Relaxed structures from a DFT study of an adlayer of CH3C on Al/Cu-terminated η2-CuAl(001) (axes b < c < a)

They can include metastable forms and reference structures, such as a clean host or a free molecule. Learned potentials proposed many of the starting structures, and made any amorphous part.

A slab (Al60C2Cu55H3), relaxed in rev-vdW-DF2 with the first 80 atoms held:
120
Lattice="11.861 0 0 -5.7262 10.3872 0 0 0 27.5" pbc="T T F"
Al 3.222 1.439 6
Cu 5.719 1.651 6.026
Al -0.295 3.516 6
Cu 2.202 3.728 6.026
Al 8.048 5.594 6
Cu -1.315 5.806 6.026
Al 4.531 7.671 6
Cu 7.028 7.883 6.026
Al 1.013 9.749 6
Cu 3.511 9.961 6.026
Al 8.217 1.863 6.053
Al 4.699 3.94 6.053
Al 1.182 6.018 6.053
Al -2.335 8.095 6.053
Al 6.008 10.173 6.053
Cu 1.074 1.818 7.314
Cu 9.417 3.895 7.314
Cu 5.9 5.973 7.314
Cu 2.382 8.05 7.314
Cu -1.135 10.128 7.314
Cu 10.333 1.429 7.399
Cu 6.815 3.507 7.399
Cu 3.298 5.584 7.399
Cu -0.219 7.662 7.399
Cu -3.737 9.739 7.399
Al 5.745 1.694 8.638
Al 2.228 3.772 8.638
Al -1.29 5.849 8.638
Al 7.054 7.926 8.638
Al 3.536 10.004 8.638
Al 2.954 0.985 8.86
Al -0.563 3.063 8.86
Al 7.78 5.14 8.86
Al 4.263 7.217 8.86
Al 0.745 9.295 8.86
Al 0.163 0.276 9.083
Al 8.507 2.353 9.083
Al 4.989 4.431 9.083
Al 1.472 6.508 9.083
Al -2.046 8.586 9.083
Cu 7.436 0.541 10.321
Cu 3.919 2.618 10.321
Cu 0.401 4.696 10.321
Cu -3.116 6.773 10.321
Cu 5.227 8.851 10.321
Cu 4.834 0.152 10.406
Cu 1.317 2.229 10.406
Cu -2.201 4.307 10.406
Cu 6.143 6.384 10.406
Cu 2.625 8.462 10.406
Al 9.552 0.107 11.668
Cu 0.189 0.319 11.694
Al 2.686 0.531 11.72
Al 6.035 2.185 11.668
Cu 8.532 2.397 11.694
Al -0.832 2.608 11.72
Al 2.517 4.262 11.668
Cu 5.015 4.474 11.694
Al 7.512 4.686 11.72
Al -1 6.34 11.668
Cu 1.497 6.551 11.694
Al 3.995 6.763 11.72
Al -4.518 8.417 11.668
Cu -2.02 8.629 11.694
Al 0.477 8.841 11.72
Cu 7.404 0.486 12.982
Cu 3.886 2.564 12.982
Cu 0.369 4.641 12.982
Cu -3.148 6.718 12.982
Cu 5.195 8.796 12.982
Cu 4.802 0.097 13.067
Cu 1.284 2.175 13.067
Cu -2.233 4.252 13.067
Cu 6.111 6.33 13.067
Cu 2.593 8.407 13.067
Al 0.214 0.362 14.305
Al 8.557 2.44 14.305
Al 5.04 4.517 14.305
Al 1.523 6.595 14.305
Al -1.995 8.672 14.305
Al 5.786 1.748 14.528
Al 2.255 3.833 14.528
Al -1.225 5.913 14.518
Al 3.561 10.092 14.518
Al 7.077 7.967 14.554
Al 2.988 1.042 14.765
Al -0.54 3.109 14.751
Al 7.822 5.198 14.796
Al 4.293 7.282 14.795
Al 0.774 9.338 14.751
Cu 6.731 3.363 16.037
Cu 3.213 5.44 16.037
Cu 10.237 1.299 16.084
Cu -2.852 7.196 16.121
Cu -0.287 7.514 16.084
Cu 5.47 9.286 16.121
Cu -3.809 9.616 16.081
Cu 7.7 0.97 16.192
Cu 4.155 3.019 16.174
Cu 0.65 5.134 16.192
Al 0.567 0.998 17.136
Al 8.886 3.095 17.149
Al 1.938 7.198 17.149
Al -1.608 9.288 17.136
Cu 3.041 1.132 17.285
Al 5.529 1.3 17.32
Cu -0.505 3.233 17.26
Al 1.987 3.393 17.321
Al 5.289 4.937 17.255
Cu 7.783 5.339 17.342
Al -1.562 5.484 17.329
Cu 4.435 7.316 17.34
Cu 0.867 9.428 17.259
Al 3.348 9.589 17.329
Al 6.959 7.765 17.368
C 6.104 6.327 18.376
C 6.062 6.269 19.909
H 5.477 5.414 20.29
H 7.073 6.179 20.34
H 5.608 7.178 20.339

A slab (Al60C10Cu55H15), relaxed in rev-vdW-DF2 with the first 80 atoms held:
140
Lattice="11.861 0 0 -5.7262 10.3872 0 0 0 27.5" pbc="T T F"
Al 3.222 1.439 6
Cu 5.719 1.651 6.026
Al -0.295 3.516 6
Cu 2.202 3.728 6.026
Al 8.048 5.594 6
Cu -1.315 5.806 6.026
Al 4.531 7.671 6
Cu 7.028 7.883 6.026
Al 1.013 9.749 6
Cu 3.511 9.961 6.026
Al 8.217 1.863 6.053
Al 4.699 3.94 6.053
Al 1.182 6.018 6.053
Al -2.335 8.095 6.053
Al 6.008 10.173 6.053
Cu 1.074 1.818 7.314
Cu 9.417 3.895 7.314
Cu 5.9 5.973 7.314
Cu 2.382 8.05 7.314
Cu -1.135 10.128 7.314
Cu 10.333 1.429 7.399
Cu 6.815 3.507 7.399
Cu 3.298 5.584 7.399
Cu -0.219 7.662 7.399
Cu -3.737 9.739 7.399
Al 5.745 1.694 8.638
Al 2.228 3.772 8.638
Al -1.29 5.849 8.638
Al 7.054 7.926 8.638
Al 3.536 10.004 8.638
Al 2.954 0.985 8.86
Al -0.563 3.063 8.86
Al 7.78 5.14 8.86
Al 4.263 7.217 8.86
Al 0.745 9.295 8.86
Al 0.163 0.276 9.083
Al 8.507 2.353 9.083
Al 4.989 4.431 9.083
Al 1.472 6.508 9.083
Al -2.046 8.586 9.083
Cu 7.436 0.541 10.321
Cu 3.919 2.618 10.321
Cu 0.401 4.696 10.321
Cu -3.116 6.773 10.321
Cu 5.227 8.851 10.321
Cu 4.834 0.152 10.406
Cu 1.317 2.229 10.406
Cu -2.201 4.307 10.406
Cu 6.143 6.384 10.406
Cu 2.625 8.462 10.406
Al 9.552 0.107 11.668
Cu 0.189 0.319 11.694
Al 2.686 0.531 11.72
Al 6.035 2.185 11.668
Cu 8.532 2.397 11.694
Al -0.832 2.608 11.72
Al 2.517 4.262 11.668
Cu 5.015 4.474 11.694
Al 7.512 4.686 11.72
Al -1 6.34 11.668
Cu 1.497 6.551 11.694
Al 3.995 6.763 11.72
Al -4.518 8.417 11.668
Cu -2.02 8.629 11.694
Al 0.477 8.841 11.72
Cu 7.404 0.486 12.982
Cu 3.886 2.564 12.982
Cu 0.369 4.641 12.982
Cu -3.148 6.718 12.982
Cu 5.195 8.796 12.982
Cu 4.802 0.097 13.067
Cu 1.284 2.175 13.067
Cu -2.233 4.252 13.067
Cu 6.111 6.33 13.067
Cu 2.593 8.407 13.067
Al 0.214 0.362 14.305
Al 8.557 2.44 14.305
Al 5.04 4.517 14.305
Al 1.523 6.595 14.305
Al -1.995 8.672 14.305
Al 5.774 1.746 14.509
Al 2.257 3.823 14.509
Al -1.261 5.901 14.508
Al 7.082 7.978 14.508
Al 3.565 10.055 14.509
Al 2.988 1.039 14.843
Al -0.529 3.117 14.843
Al 7.814 5.194 14.843
Al 4.297 7.271 14.843
Al 0.779 9.349 14.843
Cu 7.658 0.931 16.092
Cu 10.237 1.28 16.051
Cu 4.141 3.008 16.092
Cu 6.72 3.357 16.051
Cu 0.624 5.085 16.092
Cu 3.203 5.434 16.051
Cu -2.894 7.163 16.091
Cu -0.315 7.512 16.051
Cu 5.449 9.241 16.092
Cu -3.833 9.589 16.051
Al 0.463 0.802 17.277
Al 8.806 2.878 17.278
Al 5.29 4.957 17.278
Al 1.772 7.033 17.276
Al -1.746 9.111 17.276
Cu 3.021 1.107 17.44
Al 5.603 1.472 17.365
Cu -0.496 3.184 17.44
Al 2.085 3.55 17.364
Cu 7.848 5.262 17.44
Al -1.433 5.627 17.363
Cu 4.33 7.339 17.44
Al 6.911 7.706 17.364
Cu 0.813 9.416 17.44
Al 3.393 9.782 17.365
C 4.81 0.052 18.45
C 1.294 2.13 18.45
C -2.224 4.208 18.45
C 6.121 6.286 18.45
C 2.602 8.361 18.45
C 4.824 0.006 19.979
C 1.309 2.088 19.98
C -2.206 4.169 19.98
C 6.137 6.246 19.98
C 2.615 8.316 19.98
H 3.941 0.506 20.411
H 5.712 0.5 20.409
H 1.305 1.054 20.367
H 0.427 2.591 20.411
H 2.199 2.582 20.407
H 9.67 3.136 20.369
H -1.324 4.679 20.405
H 8.765 4.657 20.411
H 6.129 5.213 20.369
H 7.03 6.737 20.405
H 5.259 6.754 20.411
H 2.622 7.282 20.365
H 1.728 8.809 20.41
H 3.499 8.819 20.409
H -0.905 9.358 20.365

A slab (Al60C10Cu55H15), relaxed in rev-vdW-DF2 with the first 80 atoms held:
140
Lattice="11.861 0 0 -5.7262 10.3872 0 0 0 27.5" pbc="T T F"
Al 3.222 1.439 6
Cu 5.719 1.651 6.026
Al -0.295 3.516 6
Cu 2.202 3.728 6.026
Al 8.048 5.594 6
Cu -1.315 5.806 6.026
Al 4.531 7.671 6
Cu 7.028 7.883 6.026
Al 1.013 9.749 6
Cu 3.511 9.961 6.026
Al 8.217 1.863 6.053
Al 4.699 3.94 6.053
Al 1.182 6.018 6.053
Al -2.335 8.095 6.053
Al 6.008 10.173 6.053
Cu 1.074 1.818 7.314
Cu 9.417 3.895 7.314
Cu 5.9 5.973 7.314
Cu 2.382 8.05 7.314
Cu -1.135 10.128 7.314
Cu 10.333 1.429 7.399
Cu 6.815 3.507 7.399
Cu 3.298 5.584 7.399
Cu -0.219 7.662 7.399
Cu -3.737 9.739 7.399
Al 5.745 1.694 8.638
Al 2.228 3.772 8.638
Al -1.29 5.849 8.638
Al 7.054 7.926 8.638
Al 3.536 10.004 8.638
Al 2.954 0.985 8.86
Al -0.563 3.063 8.86
Al 7.78 5.14 8.86
Al 4.263 7.217 8.86
Al 0.745 9.295 8.86
Al 0.163 0.276 9.083
Al 8.507 2.353 9.083
Al 4.989 4.431 9.083
Al 1.472 6.508 9.083
Al -2.046 8.586 9.083
Cu 7.436 0.541 10.321
Cu 3.919 2.618 10.321
Cu 0.401 4.696 10.321
Cu -3.116 6.773 10.321
Cu 5.227 8.851 10.321
Cu 4.834 0.152 10.406
Cu 1.317 2.229 10.406
Cu -2.201 4.307 10.406
Cu 6.143 6.384 10.406
Cu 2.625 8.462 10.406
Al 9.552 0.107 11.668
Cu 0.189 0.319 11.694
Al 2.686 0.531 11.72
Al 6.035 2.185 11.668
Cu 8.532 2.397 11.694
Al -0.832 2.608 11.72
Al 2.517 4.262 11.668
Cu 5.015 4.474 11.694
Al 7.512 4.686 11.72
Al -1 6.34 11.668
Cu 1.497 6.551 11.694
Al 3.995 6.763 11.72
Al -4.518 8.417 11.668
Cu -2.02 8.629 11.694
Al 0.477 8.841 11.72
Cu 7.404 0.486 12.982
Cu 3.886 2.564 12.982
Cu 0.369 4.641 12.982
Cu -3.148 6.718 12.982
Cu 5.195 8.796 12.982
Cu 4.802 0.097 13.067
Cu 1.284 2.175 13.067
Cu -2.233 4.252 13.067
Cu 6.111 6.33 13.067
Cu 2.593 8.407 13.067
Al 0.214 0.362 14.305
Al 8.557 2.44 14.305
Al 5.04 4.517 14.305
Al 1.523 6.595 14.305
Al -1.995 8.672 14.305
Al 5.774 1.746 14.509
Al 2.257 3.824 14.508
Al -1.261 5.9 14.509
Al 7.083 7.978 14.508
Al 3.565 10.056 14.508
Al 2.988 1.039 14.843
Al -0.529 3.116 14.843
Al 7.814 5.194 14.843
Al 4.297 7.271 14.843
Al 0.78 9.349 14.843
Cu 7.658 0.932 16.093
Cu 10.235 1.28 16.051
Cu 4.139 3.009 16.092
Cu 6.718 3.358 16.051
Cu 0.622 5.085 16.091
Cu 3.2 5.435 16.052
Cu -2.895 7.164 16.092
Cu -0.317 7.513 16.05
Cu 5.448 9.24 16.091
Cu -3.834 9.59 16.051
Al 0.459 0.799 17.279
Al 8.806 2.883 17.276
Al 5.286 4.955 17.279
Al 1.768 7.033 17.278
Al -1.747 9.114 17.277
Cu 3.019 1.107 17.44
Al 5.601 1.474 17.364
Cu -0.499 3.184 17.44
Al 2.081 3.546 17.362
Cu 7.845 5.262 17.441
Al -1.432 5.63 17.365
Cu 4.327 7.339 17.44
Al 6.908 7.703 17.362
Cu 0.81 9.417 17.441
Al 3.391 9.78 17.363
C 4.81 0.056 18.451
C 1.289 2.127 18.451
C -2.225 4.211 18.451
C 6.116 6.285 18.451
C 2.599 8.361 18.451
C 4.822 0.016 19.981
C 1.3 2.087 19.981
C -2.214 4.17 19.981
C 6.129 6.248 19.981
C 2.61 8.32 19.981
H 5.739 0.46 20.406
H 3.972 0.572 20.412
H 1.378 1.056 20.368
H 0.379 2.516 20.409
H 2.145 2.651 20.414
H 9.569 3.14 20.372
H -1.29 4.599 20.406
H 8.806 4.737 20.412
H 6.15 5.216 20.372
H 5.235 6.731 20.409
H 7.005 6.766 20.409
H 2.638 7.286 20.368
H 1.711 8.793 20.41
H 3.481 8.842 20.412
H -0.968 9.373 20.373

A slab (Al60C10Cu55H15), relaxed in rev-vdW-DF2 with the first 80 atoms held:
140
Lattice="11.861 0 0 -5.7262 10.3872 0 0 0 27.5" pbc="T T F"
Al 3.222 1.439 6
Cu 5.719 1.651 6.026
Al -0.295 3.516 6
Cu 2.202 3.728 6.026
Al 8.048 5.594 6
Cu -1.315 5.806 6.026
Al 4.531 7.671 6
Cu 7.028 7.883 6.026
Al 1.013 9.749 6
Cu 3.511 9.961 6.026
Al 8.217 1.863 6.053
Al 4.699 3.94 6.053
Al 1.182 6.018 6.053
Al -2.335 8.095 6.053
Al 6.008 10.173 6.053
Cu 1.074 1.818 7.314
Cu 9.417 3.895 7.314
Cu 5.9 5.973 7.314
Cu 2.382 8.05 7.314
Cu -1.135 10.128 7.314
Cu 10.333 1.429 7.399
Cu 6.815 3.507 7.399
Cu 3.298 5.584 7.399
Cu -0.219 7.662 7.399
Cu -3.737 9.739 7.399
Al 5.745 1.694 8.638
Al 2.228 3.772 8.638
Al -1.29 5.849 8.638
Al 7.054 7.926 8.638
Al 3.536 10.004 8.638
Al 2.954 0.985 8.86
Al -0.563 3.063 8.86
Al 7.78 5.14 8.86
Al 4.263 7.217 8.86
Al 0.745 9.295 8.86
Al 0.163 0.276 9.083
Al 8.507 2.353 9.083
Al 4.989 4.431 9.083
Al 1.472 6.508 9.083
Al -2.046 8.586 9.083
Cu 7.436 0.541 10.321
Cu 3.919 2.618 10.321
Cu 0.401 4.696 10.321
Cu -3.116 6.773 10.321
Cu 5.227 8.851 10.321
Cu 4.834 0.152 10.406
Cu 1.317 2.229 10.406
Cu -2.201 4.307 10.406
Cu 6.143 6.384 10.406
Cu 2.625 8.462 10.406
Al 9.552 0.107 11.668
Cu 0.189 0.319 11.694
Al 2.686 0.531 11.72
Al 6.035 2.185 11.668
Cu 8.532 2.397 11.694
Al -0.832 2.608 11.72
Al 2.517 4.262 11.668
Cu 5.015 4.474 11.694
Al 7.512 4.686 11.72
Al -1 6.34 11.668
Cu 1.497 6.551 11.694
Al 3.995 6.763 11.72
Al -4.518 8.417 11.668
Cu -2.02 8.629 11.694
Al 0.477 8.841 11.72
Cu 7.404 0.486 12.982
Cu 3.886 2.564 12.982
Cu 0.369 4.641 12.982
Cu -3.148 6.718 12.982
Cu 5.195 8.796 12.982
Cu 4.802 0.097 13.067
Cu 1.284 2.175 13.067
Cu -2.233 4.252 13.067
Cu 6.111 6.33 13.067
Cu 2.593 8.407 13.067
Al 0.214 0.362 14.305
Al 8.557 2.44 14.305
Al 5.04 4.517 14.305
Al 1.523 6.595 14.305
Al -1.995 8.672 14.305
Al 5.776 1.744 14.508
Al 2.259 3.822 14.508
Al -1.259 5.899 14.509
Al 7.085 7.977 14.508
Al 3.567 10.054 14.508
Al 2.984 1.041 14.843
Al -0.533 3.119 14.843
Al 7.81 5.196 14.843
Al 4.293 7.273 14.843
Al 0.776 9.351 14.843
Cu 7.671 0.923 16.093
Cu 10.25 1.272 16.05
Cu 4.154 2.999 16.091
Cu 6.732 3.349 16.051
Cu 0.637 5.078 16.092
Cu 3.215 5.426 16.051
Cu -2.881 7.155 16.092
Cu -0.302 7.505 16.05
Cu 5.463 9.232 16.091
Cu -3.82 9.581 16.051
Al 0.479 0.789 17.279
Al 8.825 2.87 17.276
Al 5.305 4.942 17.279
Al 1.79 7.025 17.277
Al -1.729 9.099 17.277
Cu 3.03 1.1 17.44
Al 5.62 1.46 17.364
Cu -0.488 3.178 17.44
Al 2.102 3.535 17.362
Cu 7.856 5.255 17.44
Al -1.413 5.617 17.365
Cu 4.339 7.333 17.44
Al 6.927 7.69 17.363
Cu 0.821 9.41 17.441
Al 3.413 9.771 17.364
C 4.76 0.08 18.451
C 1.242 2.157 18.451
C -2.273 4.238 18.451
C 6.068 6.311 18.451
C 2.553 8.393 18.451
C 4.719 0.069 19.981
C 1.203 2.148 19.981
C -2.314 4.227 19.981
C 6.027 6.301 19.981
C 2.514 8.383 19.981
H 4.735 1.086 20.411
H 2.052 1.589 20.409
H 0.284 1.676 20.37
H 1.243 3.164 20.411
H -1.418 3.75 20.411
H 8.675 3.673 20.371
H -2.369 5.243 20.407
H 6.858 5.715 20.408
H 5.094 5.856 20.368
H 6.097 7.314 20.413
H 1.635 7.841 20.372
H 3.405 7.895 20.41
H 2.473 9.401 20.407
H -0.148 9.915 20.41
H -1.917 9.964 20.369

A slab (Al60C12Cu55H18), relaxed in rev-vdW-DF2 with the first 80 atoms held:
145
Lattice="11.861 0 0 -5.7262 10.3872 0 0 0 27.5" pbc="T T F"
Al 3.222 1.439 6
Cu 5.719 1.651 6.026
Al -0.295 3.516 6
Cu 2.202 3.728 6.026
Al 8.048 5.594 6
Cu -1.315 5.806 6.026
Al 4.531 7.671 6
Cu 7.028 7.883 6.026
Al 1.013 9.749 6
Cu 3.511 9.961 6.026
Al 8.217 1.863 6.053
Al 4.699 3.94 6.053
Al 1.182 6.018 6.053
Al -2.335 8.095 6.053
Al 6.008 10.173 6.053
Cu 1.074 1.818 7.314
Cu 9.417 3.895 7.314
Cu 5.9 5.973 7.314
Cu 2.382 8.05 7.314
Cu -1.135 10.128 7.314
Cu 10.333 1.429 7.399
Cu 6.815 3.507 7.399
Cu 3.298 5.584 7.399
Cu -0.219 7.662 7.399
Cu -3.737 9.739 7.399
Al 5.745 1.694 8.638
Al 2.228 3.772 8.638
Al -1.29 5.849 8.638
Al 7.054 7.926 8.638
Al 3.536 10.004 8.638
Al 2.954 0.985 8.86
Al -0.563 3.063 8.86
Al 7.78 5.14 8.86
Al 4.263 7.217 8.86
Al 0.745 9.295 8.86
Al 0.163 0.276 9.083
Al 8.507 2.353 9.083
Al 4.989 4.431 9.083
Al 1.472 6.508 9.083
Al -2.046 8.586 9.083
Cu 7.436 0.541 10.321
Cu 3.919 2.618 10.321
Cu 0.401 4.696 10.321
Cu -3.116 6.773 10.321
Cu 5.227 8.851 10.321
Cu 4.834 0.152 10.406
Cu 1.317 2.229 10.406
Cu -2.201 4.307 10.406
Cu 6.143 6.384 10.406
Cu 2.625 8.462 10.406
Al 9.552 0.107 11.668
Cu 0.189 0.319 11.694
Al 2.686 0.531 11.72
Al 6.035 2.185 11.668
Cu 8.532 2.397 11.694
Al -0.832 2.608 11.72
Al 2.517 4.262 11.668
Cu 5.015 4.474 11.694
Al 7.512 4.686 11.72
Al -1 6.34 11.668
Cu 1.497 6.551 11.694
Al 3.995 6.763 11.72
Al -4.518 8.417 11.668
Cu -2.02 8.629 11.694
Al 0.477 8.841 11.72
Cu 7.404 0.486 12.982
Cu 3.886 2.564 12.982
Cu 0.369 4.641 12.982
Cu -3.148 6.718 12.982
Cu 5.195 8.796 12.982
Cu 4.802 0.097 13.067
Cu 1.284 2.175 13.067
Cu -2.233 4.252 13.067
Cu 6.111 6.33 13.067
Cu 2.593 8.407 13.067
Al 0.214 0.362 14.305
Al 8.557 2.44 14.305
Al 5.04 4.517 14.305
Al 1.523 6.595 14.305
Al -1.995 8.672 14.305
Al 5.77 1.737 14.489
Al 2.224 3.837 14.519
Al 3.595 10.032 14.519
Al -1.236 5.835 14.588
Al 7.015 7.967 14.588
Al 7.783 5.145 14.728
Al 2.969 1.025 14.848
Al 0.773 9.327 14.848
Al -0.498 3.117 14.869
Al 4.279 7.3 14.869
Cu -2.942 7.069 15.834
Cu 6.72 3.346 16.005
Cu 7.7 0.92 16.061
Cu 10.295 1.245 16.056
Cu 4.123 3.033 16.061
Cu 3.155 5.462 16.056
Cu -0.397 7.546 16.093
Cu -3.753 9.527 16.094
Cu 0.558 5.134 16.207
Cu 5.535 9.199 16.207
Al 8.914 2.971 17.116
Al 5.334 5.087 17.116
Al 0.557 0.773 17.283
Al 5.655 1.542 17.283
Cu 7.807 5.186 17.272
Al 1.718 7.095 17.282
Cu 3.091 1.099 17.439
Al 2.098 3.55 17.358
Cu 0.779 9.47 17.438
Al 3.405 9.785 17.359
Cu -0.474 3.197 17.482
Cu 4.338 7.36 17.483
Al -1.776 9.042 17.791
Al -1.778 6.155 17.898
Al 7.558 7.647 17.899
C -2.146 4.269 18.361
C 6.084 6.414 18.361
C 4.891 0.246 18.475
C 1.243 2.182 18.456
C 2.621 8.375 18.456
C -2.582 7.677 18.959
C 9.537 3.966 19.864
C 5.905 6.11 19.863
C 5.012 0.447 19.993
C 1.206 2.16 19.984
C 2.619 8.331 19.984
H 9.242 2.92 20.069
H 5.143 5.335 20.068
H 6.067 0.506 20.315
H 4.533 1.387 20.32
H 8.77 4.606 20.33
H 6.841 5.762 20.332
H 1.984 1.498 20.4
H 0.238 1.795 20.369
H 1.367 3.158 20.428
H -1.387 4.136 20.423
H 5.588 7.009 20.421
H 2.743 7.303 20.368
H 1.671 8.713 20.401
H 3.429 8.935 20.428
C -2.549 7.73 20.489
H -1.178 10.022 20.572
H -1.517 7.734 20.887
H -3.041 8.636 20.888
H -3.057 6.871 20.958

A slab (Al60C12Cu55H18), relaxed in rev-vdW-DF2 with the first 80 atoms held:
145
Lattice="11.861 0 0 -5.7262 10.3872 0 0 0 27.5" pbc="T T F"
Al 3.222 1.439 6
Cu 5.719 1.651 6.026
Al -0.295 3.516 6
Cu 2.202 3.728 6.026
Al 8.048 5.594 6
Cu -1.315 5.806 6.026
Al 4.531 7.671 6
Cu 7.028 7.883 6.026
Al 1.013 9.749 6
Cu 3.511 9.961 6.026
Al 8.217 1.863 6.053
Al 4.699 3.94 6.053
Al 1.182 6.018 6.053
Al -2.335 8.095 6.053
Al 6.008 10.173 6.053
Cu 1.074 1.818 7.314
Cu 9.417 3.895 7.314
Cu 5.9 5.973 7.314
Cu 2.382 8.05 7.314
Cu -1.135 10.128 7.314
Cu 10.333 1.429 7.399
Cu 6.815 3.507 7.399
Cu 3.298 5.584 7.399
Cu -0.219 7.662 7.399
Cu -3.737 9.739 7.399
Al 5.745 1.694 8.638
Al 2.228 3.772 8.638
Al -1.29 5.849 8.638
Al 7.054 7.926 8.638
Al 3.536 10.004 8.638
Al 2.954 0.985 8.86
Al -0.563 3.063 8.86
Al 7.78 5.14 8.86
Al 4.263 7.217 8.86
Al 0.745 9.295 8.86
Al 0.163 0.276 9.083
Al 8.507 2.353 9.083
Al 4.989 4.431 9.083
Al 1.472 6.508 9.083
Al -2.046 8.586 9.083
Cu 7.436 0.541 10.321
Cu 3.919 2.618 10.321
Cu 0.401 4.696 10.321
Cu -3.116 6.773 10.321
Cu 5.227 8.851 10.321
Cu 4.834 0.152 10.406
Cu 1.317 2.229 10.406
Cu -2.201 4.307 10.406
Cu 6.143 6.384 10.406
Cu 2.625 8.462 10.406
Al 9.552 0.107 11.668
Cu 0.189 0.319 11.694
Al 2.686 0.531 11.72
Al 6.035 2.185 11.668
Cu 8.532 2.397 11.694
Al -0.832 2.608 11.72
Al 2.517 4.262 11.668
Cu 5.015 4.474 11.694
Al 7.512 4.686 11.72
Al -1 6.34 11.668
Cu 1.497 6.551 11.694
Al 3.995 6.763 11.72
Al -4.518 8.417 11.668
Cu -2.02 8.629 11.694
Al 0.477 8.841 11.72
Cu 7.404 0.486 12.982
Cu 3.886 2.564 12.982
Cu 0.369 4.641 12.982
Cu -3.148 6.718 12.982
Cu 5.195 8.796 12.982
Cu 4.802 0.097 13.067
Cu 1.284 2.175 13.067
Cu -2.233 4.252 13.067
Cu 6.111 6.33 13.067
Cu 2.593 8.407 13.067
Al 0.214 0.362 14.305
Al 8.557 2.44 14.305
Al 5.04 4.517 14.305
Al 1.523 6.595 14.305
Al -1.995 8.672 14.305
Al -1.231 5.877 14.52
Al 7.079 7.969 14.489
Al 3.532 10.069 14.519
Al 5.799 1.68 14.588
Al 2.189 3.812 14.588
Al 2.957 0.99 14.728
Al 7.808 5.172 14.848
Al 4.278 7.258 14.848
Al -0.547 3.145 14.869
Al 0.81 9.349 14.869
Cu 4.093 2.914 15.834
Cu -3.832 9.578 16.005
Cu 10.189 1.307 16.056
Cu 6.637 3.391 16.094
Cu 3.282 5.373 16.093
Cu -2.853 7.153 16.061
Cu -0.258 7.478 16.055
Cu 5.431 9.265 16.06
Cu 7.593 0.979 16.207
Cu 0.708 5.045 16.207
Al 0.507 0.931 17.116
Al -1.638 9.204 17.116
Cu 2.981 1.032 17.272
Al 8.752 2.942 17.281
Al 1.865 7.006 17.282
Al 6.962 7.776 17.284
Cu 7.813 5.316 17.436
Al -1.421 5.632 17.359
Cu 4.399 7.333 17.439
Al 3.407 9.783 17.359
Cu -0.489 3.205 17.482
Cu 0.834 9.43 17.482
Al 5.256 4.888 17.791
Al 5.256 2.002 17.898
Al 2.729 3.493 17.897
C 4.889 0.115 18.361
C 1.256 2.259 18.361
C -2.204 4.22 18.456
C 6.203 6.477 18.474
C 2.551 8.414 18.456
C 4.45 3.524 18.958
C 1.075 1.955 19.863
C -1.016 10.202 19.864
C -2.205 4.177 19.984
C 6.33 6.672 19.993
C 2.514 8.392 19.985
H 0.293 1.2 20.068
H -1.332 9.163 20.071
H 3.959 0.471 20.334
H 2.003 1.579 20.327
H 7.385 6.78 20.304
H 5.809 7.584 20.332
H 0.784 2.86 20.426
H 9.753 3.147 20.368
H 8.72 4.584 20.402
H -1.378 4.759 20.426
H 3.282 7.718 20.4
H 1.541 8.038 20.368
H 2.688 9.386 20.43
H -0.074 10.353 20.419
C 4.477 3.579 20.488
H 5.913 5.833 20.57
H 5.507 3.564 20.89
H 4.002 4.496 20.883
H 3.95 2.731 20.957
